Simulation summary

At the rev-vdW-DF2 level, the reaction Ru(PF3)5* → Ru(PF3)4* + PF3* on Ru(0001) precovered with 7.5 O per nm² (1.59 nm² cell) (remark: this method missed its lab check on clean surfaces' barriers; the clean surface's cell may differ in width; the clean surface's value is doubtful) shows a ΔE_TS relative to the clean surface (gas-phase reference for both) of 0.37 eV. At the RPBE//rev-vdW-DF2 level, the loss of one Cl atom from adsorbed MoCl5 to the Mo(110) surface, leaving MoCl4* and Cl*, at a zinc precoverage of 14.3 atoms per nm² (1.12 nm² surface supercell) (remark: the clean surface's value is doubtful) shows a ΔE_TS relative to the clean surface (gas-phase reference for both) of 3.11 eV. According to r²SCAN+rVV10//rev-vdW-DF2, the reaction Rh(cod)(Cp)* → Rh(cyclo[CH2CH2CHCHCH2CHCHCH])(Cp)* + H* on Rh(111) precovered with 5.7 NH per nm² (1.57 nm² cell, cod: 1,5-cyclooctadiene) (remark: the same calculation in rev-vdW-DF2 missed its lab check on clean surfaces' barriers; the slab's lower magnetic state isn't used; it binds differently on the clean surface) has a ΔE_TS relative to the clean surface (gas-phase reference for both) of 1.00 eV. At the optB88-vdW//rev-vdW-DF2 level, the reaction Ir(C2H4)* → Ir* + C2H4* on Ir(111) precovered with 9.7 Zn per nm² (1.03 nm² cell) (remark: the same calculation in rev-vdW-DF2 missed its lab check on clean surfaces' barriers; the surface itself rearranges; the clean surface was searched harder than the layer; only an estimate, as no saddle converged) shows a ΔE_TS relative to the clean surface (gas-phase reference for both) of -0.41 eV.